{"compound": "beryllium oxide (BeO)", "space_group": "#176", "method": "HSE06 hybrid DFT", "unit cell dimension a [Å]": 6.380, "length of lattice vector c [Å]": 2.742}
{"compound": "Zr2Cu2Si2AsP", "space_group": "P4mm", "system": "Pt substituting for Cu, 1 in 8", "method": "DFT (PBEsol)", "unit cell dimension a [Å]": 3.607, "length of lattice vector c [Å]": 9.470, "average nearest-neighbor distance at the 8-coordinate dopant site [Å]": 2.556, "relative change in mean atomic volume [%]": 0.889}
{"compound": "magnesium boron nitride (Mg3BN3)", "space_group": "#123", "method": "HSE06 hybrid DFT", "unit cell dimension a [Å]": 3.081, "length of lattice vector c [Å]": 7.853, "density [g/cm^3]": 2.802, "mean nearest-neighbour distance [Å]": 1.748, "minimum distance between any two atoms [Å]": 1.337, "measured": "Mg3BN3 (hexagonal, Mg3BN3(I), low-pressure phase, P63/mmc): density = 2.4 g/cm³ (calculated from lattice parameters)"}
{"compound": "TiIrAl5", "space_group": "#123", "method": "r2SCAN meta-GGA", "unit cell dimension a [Å]": 4.141, "length of lattice vector c [Å]": 6.590}
{"compound": "gamma-indium monoselenide", "space_group": "#160", "system": "substitutional Si impurity at the Se site (Si_Se) (site 2 of 2), 1-in-14 replacement", "method": "r2SCAN+rVV10", "unit cell dimension a [Å]": 4.064, "length of lattice vector c [Å]": 24.73, "average nearest-neighbor distance at the 3-coordinate dopant site [Å]": 2.545, "relative change in mean atomic volume [%]": -0.056}
{"compound": "Mg2Cd3Se2Te3", "space_group": "#8", "method": "HSE06 hybrid DFT", "unit cell dimension a [Å]": 14.86, "cell parameter along the b axis [Å]": 4.485, "length of lattice vector c [Å]": 10.96, "density [g/cm^3]": 4.859, "mean nearest-neighbour distance [Å]": 2.687, "conventional unit-cell parameter β [°]": 119.9}
{"compound": "rhombohedral lanthanum aluminate", "system": "substitutional Be impurity at the Al site (Be_Al), 1-in-8 replacement", "method": "r2SCAN meta-GGA", "unit cell dimension a [Å]": 5.357, "length of lattice vector c [Å]": 13.06, "average nearest-neighbor distance at the 6-coordinate dopant site [Å]": 1.896, "relative change in mean atomic volume [%]": -0.769}
{"compound": "Ir3Si", "space_group": "#140", "system": "substitutional Sc impurity at the Ir site (Sc_Ir) (13-fold site), 1-in-24 replacement", "method": "r2SCAN meta-GGA", "unit cell dimension a [Å]": 5.267, "length of lattice vector c [Å]": 8.001, "average nearest-neighbor distance at the 13-coordinate dopant site [Å]": 2.767, "relative change in mean atomic volume [%]": 1.135}